DFT results

According to r2SCAN meta-GGA, Ga$_4$Na [I4/mmm, tetragonal] has a reflectance (450 nm) of 63 %, a reflectance (550 nm) of 60 %, a reflectance (633 nm) of 61 % and a reflectance (650 nm) of 61 %.

At the r2SCAN meta-GGA level, Ag$_3$LaCa$_2$ [Cmmm, orthorhombic] shows a reflectance (450 nm) of 47 %, a reflectance (550 nm) of 47 %, a reflectance (633 nm) of 53 % and a reflectance (650 nm) of 56 %.

At the r2SCAN meta-GGA level, Ba2PdPt3Ge4 [P-4m2] shows a reflectance (450 nm) of 44 %, a reflectance (550 nm) of 54 %, a reflectance (633 nm) of 66 % and a reflectance (650 nm) of 67 %.

At the r2SCAN meta-GGA level, AuCu$_4$Pd$_3$ [P4/mmm, tetragonal] shows a reflectance (450 nm) of 56 %, a reflectance (550 nm) of 61 %, a reflectance (633 nm) of 65 % and a reflectance (650 nm) of 66 %.

According to r2SCAN meta-GGA, Ni$_4$MgCa$_5$ [C2/m, monoclinic] has a reflectance (450 nm) of 52 %, a reflectance (550 nm) of 49 %, a reflectance (633 nm) of 54 % and a reflectance (650 nm) of 54 %.

At the r2SCAN meta-GGA level, GaZn$_6$Mg$_{12}$ [R-3, rhombohedral] shows a reflectance (450 nm) of 87 %, a reflectance (550 nm) of 87 %, a reflectance (633 nm) of 87 % and a reflectance (650 nm) of 87 %.

At the r2SCAN meta-GGA level, La2YMgCo [P4/mmm] shows a reflectance (450 nm) of 50 %, a reflectance (550 nm) of 52 %, a reflectance (633 nm) of 58 % and a reflectance (650 nm) of 59 %.

At the r2SCAN meta-GGA level, Ag$_9$Pd$_2$Sr$_3$ [Immm, orthorhombic] shows a reflectance (450 nm) of 48 %, a reflectance (550 nm) of 52 %, a reflectance (633 nm) of 63 % and a reflectance (650 nm) of 66 %.

According to r2SCAN meta-GGA, Sn$_2$AuIrLa [P2$_1$/m, monoclinic] has a reflectance (450 nm) of 42 %, a reflectance (550 nm) of 47 %, a reflectance (633 nm) of 49 % and a reflectance (650 nm) of 50 %.

According to r2SCAN meta-GGA, ZnAuSc [P-6m2, hexagonal] has a reflectance (450 nm) of 51 %, a reflectance (550 nm) of 48 %, a reflectance (633 nm) of 56 % and a reflectance (650 nm) of 57 %.

At the r2SCAN meta-GGA level, GaAgLa$_4$ [P4/mcc, tetragonal] shows a reflectance (450 nm) of 68 %, a reflectance (550 nm) of 70 %, a reflectance (633 nm) of 69 % and a reflectance (650 nm) of 69 %.

According to r2SCAN+rVV10, Zr$_4$GaS$_8$ [R-3m, rhombohedral] has a reflectance (450 nm) of 42 %, a reflectance (550 nm) of 31 %, a reflectance (633 nm) of 27 % and a reflectance (650 nm) of 27 %.

According to r2SCAN+U, W$_3$InO$_9$ [P6mm, hexagonal] has a reflectance (450 nm) of 21 %, a reflectance (550 nm) of 17 %, a reflectance (633 nm) of 10 % and a reflectance (650 nm) of 9 %.

At the r2SCAN meta-GGA level, PtNdGe$_2$ [Immm, orthorhombic] shows a reflectance (450 nm) of 48 %, a reflectance (550 nm) of 48 %, a reflectance (633 nm) of 49 % and a reflectance (650 nm) of 49 %.

According to r2SCAN meta-GGA, Zr2Ni2Zn3 [C2/m] has a reflectance (450 nm) of 51 %, a reflectance (550 nm) of 50 %, a reflectance (633 nm) of 55 % and a reflectance (650 nm) of 56 %.

According to r2SCAN meta-GGA, Ga$_3$Ir$_2$RhZr$_3$ [P-62m, hexagonal] has a reflectance (450 nm) of 53 %, a reflectance (550 nm) of 52 %, a reflectance (633 nm) of 48 % and a reflectance (650 nm) of 47 %.